Calculated properties

- rutile TiO₂/SnO₂ (110) superlattice, cation planes per layer: 1/3, stress: 0, space group: Pm: DD-PBE0 on r2SCAN+rVV10 geometries (remark: not checked against measurements) calculated bandgap energy 3.5 eV
- AlRu (space group Pm3̄m), relaxed [111] tensile loading at a fixed hydrostatic pressure of 8 GPa, with the pressurized crystal as the stress and strain reference: DFT-r2SCAN (remark: run without spin, though a magnetic state lies lower at the highest stress; past the first instability in r2SCAN) smallest Christoffel matrix eigenvalue ρv² over all directions at 15% tensile strain 30.3 GPa